When CrGa3 (space group P42/mnm) is calculated with PBEsol, the calculated gap between filled and empty levels is 0.085 eV.
We ran CAM-B3LYP on a neutral vacancy on the Zn sublattice (site 1 of 3) in MgO2Zn (space group Pmm2) (32-atom simulation cell) and found that its calculated gap between filled and empty levels is 3.498 eV, its net spin moment of the cell is 2 μB and its largest spin moment on one atom is 0.759 μB.